With LDA + Landauer transport, we obtain for cobalt at a coherent Σ3 (111)[11̄0] twin boundary in face-centered cubic iridium (on Ir sites, solute coverage 1.3 atoms/nm²) (remark: the same calculation in r2SCAN missed its lab check on pure metals' clean boundaries; the functionals differ widely on the added resistance; what a magnetic solute adds depends strongly on the functional; may not be converged) a specific resistance for spin-up electrons of 0.306 fΩ m² and a specific resistance for spin-down electrons of 0.203 fΩ m². With LDA + Landauer transport, we obtain for Mo at the Σ5 (210)[001] symmetric tilt grain boundary of Cu (fcc) (on Cu sites, solute coverage 1.17 atoms/nm²) (remark: the same calculation in r2SCAN missed its lab check on pure metals' clean boundaries; what a magnetic solute adds depends strongly on the functional; the functionals differ on the solute's moment; may not be converged; its magnetic state is unsure) a specific resistance for spin-up electrons of 0.940 fΩ m² and a specific resistance for spin-down electrons of 0.940 fΩ m². With r²SCAN + Landauer transport, we obtain for Mn at the symmetric Σ9 (221)[11̄0] tilt GB in Mo (bcc) (on Mo sites, solute coverage 3.36 atoms/nm²) (remark: this method missed its lab check on pure metals' clean boundaries; the functionals differ widely on the added resistance; what a magnetic solute adds depends strongly on the functional; the functionals differ on the solute's moment; may not be converged) a specific resistance for spin-up electrons of 1.78 fΩ m² and a specific resistance for spin-down electrons of 1.63 fΩ m². With r²SCAN + Landauer transport, we obtain for Mo replacing Ni at a (101) twin boundary in NiSi (MnP-type) (boundary loaded with 1.98 solute atoms per nm²) (remark: this method missed its lab check on pure metals' clean boundaries; a lower structure may exist; the solute changed the boundary's structure; what a magnetic solute adds depends strongly on the functional; the functionals differ on the solute's moment; may not be converged) a specific resistance for spin-up electrons of 5.16 fΩ m² and a specific resistance for spin-down electrons of 3.91 fΩ m². Calculations on NiAl (CsCl-type) Σ9[11̄0](221) STGB with Co on Ni sites (boundary loaded with 1.35 solute atoms per nm²) with r²SCAN + Landauer transport (remark: this method missed its lab check on pure metals' clean boundaries; a lower structure may exist; the solute hardly binds there; the solute's site lies off the boundary plane; what a magnetic solute adds depends strongly on the functional; the functionals differ on the solute's moment; may not be converged) yield a specific resistance for spin-up electrons of 2.21 fΩ m² and a specific resistance for spin-down electrons of 2.22 fΩ m². Calculations on the Mn-substituted Σ5 (210)[001] STGB (Ru site) of CsCl-type RuAl (boundary loaded with 2.51 solute atoms per nm²) with PBEsol + Landauer transport (remark: the same calculation in r2SCAN missed its lab check on pure metals' clean boundaries; what a magnetic solute adds depends strongly on the functional; may not be converged) yield a specific resistance for spin-up electrons of 3.93 fΩ m² and a specific resistance for spin-down electrons of 4.19 fΩ m². With PBEsol + Landauer transport, we obtain for the (448̄1) twin–matrix interface in TaN (structure type WC) (remark: the same calculation in r2SCAN missed its lab check on pure metals' clean boundaries; a lower structure may exist; sensitive to the cell, as the crystal has few channels) a specific resistance for spin-up electrons of 127 fΩ m² and a specific resistance for spin-down electrons of 122 fΩ m².